Simulation summary

Within PBE+D3(BJ), CdS2Se2Zn3 [Fmm2] is found to have an electron effective mass of 0.11 mₑ.
Within DFT-PBEsol, LaYAl2O6 [R32] is found to have an electron effective mass of 1.25 mₑ.